DFT results

A two-dimensional crystal of GaSb (same cell size and shape as AlSb) was studied in DFT (PBEsol) (remark: doubtful), where its work function φ equals 4.06 eV.

trigonal AlInN<sub>2</sub> in P3m1 (under uniaxial strain of +0.5% in the [0001] direction) was studied in DFT (PBEsol), where its mean strain normal to the load axis equals -0.127 %.

Within DFT (PBEsol), rhombohedral OsTaLi<sub>2</sub>Se<sub>6</sub> in R3 is found to have an average volume per atom of 19.7 Å³/atom.

Within PET-MAD-S 1.6+D3(BJ) (machine-learned potential), InGa2AlSe4 in P3m1 is found to have an E<sub>form</sub> of -0.70 eV atom⁻¹.

trigonal YLaO<sub>3</sub> in P3m1 (-1.2% (0001) biaxial strain) was studied in HSE06@PBE, where its calculated E<sub>g</sub>^dir equals 6.337 eV.

Within DFT (PBE), a two-dimensional crystal of ZrHfO<sub>3</sub>Te (uniaxially strained by +2% along a shortest lattice vector, transverse dimensions unchanged) (remark: doubtful) is found to have an E<sub>vac</sub> − E<sub>CBM</sub> of 4.25 eV.

tetragonal HfBa<sub>3</sub>O<sub>5</sub> in I4/mcm was studied in SevenNet-l3i5 (machine-learned potential), where its lowest Γ-point phonon frequency excluding acoustic modes (imaginary reported as negative) equals -114.8 cm^-1.

HfZrTi2O8 in Pm was studied in DFT (PBE), where its unit cell dimension a equals 6.170 Å, its b equals 3.649 Å, its c-axis lattice parameter equals 6.877 Å, its crystallographic density D<sub>x</sub> equals 5.694 g/cm3, its mean NN distance equals 1.911 Å and its lattice angle β of the conventional cell equals 111.6 degrees.

Within HSE06@PBE, tetragonal NbAlPb<sub>2</sub>O<sub>6</sub> in P4/mmm (under uniaxial strain of +1% in the [110] direction) is found to have a calculated E<sub>g</sub>^dir of 2.450 eV.

orthorhombic Mn<sub>2</sub>PbSeTe<sub>2</sub> in Imm2 was studied in MACE-MPA-0 (machine-learned potential) (remark: without LO-TO splitting), where its ω<sub>max</sub>(Γ) equals 187 cm^-1.

YSc3InN5 in I4mm was studied in rSCAN, where its calculated energy gap equals 0.53 eV.

rhombohedral LaCuO<sub>2</sub> in R-3m was studied in DFT (PBEsol), where its average volume per atom equals 13.2 Å³/atom.

Within DFT (PBEsol), tetragonal GaCuSe<sub>2</sub> in P4/mmm is found to have an E<sub>form</sub> of -0.26 eV atom⁻¹. As measured, GaCuSe2 (I-42d) has a formation enthalpy of -316.6 kJ/mol, or -0.8203 eV/atom.

InGa7Se7S in P3m1 (+1.5% shear strain between [1-100] and [0001]) was studied in PET-OMAD-S+D3(BJ) (machine-learned potential), where its E(ε) − E(0) equals 0.191 meV/atom and its shearing stress equals 0.180 GPa.

orthorhombic Ti<sub>3</sub>NbO<sub>8</sub> in C222 (-1% (001) biaxial strain) was studied in MACE-MPA-0 (machine-learned potential), where its E(ε) − E(0) equals 1.421 meV/atom and its avg. in-plane stress (+ = tension) equals -1.869 GPa.

orthorhombic SnCo<sub>2</sub>Si in Imm2 was studied in DFT (r2SCAN), where its electronic density of states near the Fermi level (within about 0.4 eV) equals 0.557 states/eV per atom.